Simulation summary

[ωB97M-V//r2SCAN+rVV10] α-cristobalite SiO2(101) terminated by 4.9 non-geminal single silanol groups per nm², reaction Fe(CO)5 → Fe(CO)4* + CO (neutral ligand's displacement), A = 1.63 nm² per surface cell (remark: not checked against measurements): activation energy with respect to the adsorbed reactant = 1.65 eV, relative energy of the transition state (zero = separated reactants) = 1.10 eV, E_a,rev (from adsorbed products) = 0.59 eV, ΔE‡_overall, largest rise from any state to a subsequent one, desorption step included = 1.65 eV
[r2SCAN+rVV10] 2×1-reconstructed Si(100) surface with each dimer atom capped by a single hydrogen atom, reaction Si-H* + W(NtBu)2(NMe2)2 → Si-NMe2* + WH(NtBu)2(NMe2) (ligand's swap with surface hydrogen), in-plane supercell area of 1.18 nm² (remark: not checked against measurements): ΔE‡ relative to the adsorbed reactants = 0.98 eV, transition state energy E_TS referenced to the non-interacting reactants = 0.22 eV, activation barrier for the reverse reaction, starting from the adsorbed products = 0.70 eV, effective activation barrier E_eff (maximum height of any state above any preceding state, desorption included) = 0.98 eV